Crystal & Case & Method & Remark & Result \\
\hline
reaction Rh(EtCp)(cod)* → Rh(cyclo[C(CHCH3)CHCHCHCH])(cod)* + H* on Rh(111) precovered with 7.6 O per nm² & 1.57 nm² cell, cod: 1,5-cyclooctadiene & rev-vdW-DF2 & this method missed its lab check on clean surfaces' barriers; the layer has a lower arrangement that the search missed; the layer rearranges into a higher form than its reference, and a lower one may exist; the search may have missed a lower arrangement of the layer; any barrier to entering the layer is left out & transition-state energy referenced to the vapor-phase reactant -0.56 eV \\
hydrogen loss from adsorbed N2H4 (N2H4* → NH2NH* + H*) on the Ir(211) slab carrying 1.6 preadsorbed C5H4Me groups per nm² & 1.82 nm² cell & RPBE//rev-vdW-DF2 & any barrier to entering the layer is left out & transition-state energy referenced to the vapor-phase reactant -0.10 eV \\
reaction Mo(CH2CHCH2)Cp(CO)2* → Mo(CH2CHCH2)Cp(CO)* + CO* on Mo(110) precovered with 11.4 O per nm² & 1.75 nm² cell & r²SCAN+rVV10//rev-vdW-DF2 & the same calculation in rev-vdW-DF2 missed its lab check on clean surfaces' barriers; the layer has a lower arrangement that the search missed; the layer rearranges into a higher form than its reference, and a lower one may exist; only an estimate, as no saddle converged & transition-state energy referenced to the vapor-phase reactant -0.99 eV; change in transition-state energy from the clean surface, with both energies relative to the gas 4.33 eV \\
the reaction Si2H6* → 2 SiH3* on Ru(0001) precovered with 1.9 acac per nm² & 1.59 nm² cell, acac: acetylacetonate & RPBE//rev-vdW-DF2 & the barrier may be too high, as the path starts above the reactants' lowest state; an earlier saddle may be higher & transition-state energy referenced to the vapor-phase reactant -2.40 eV \\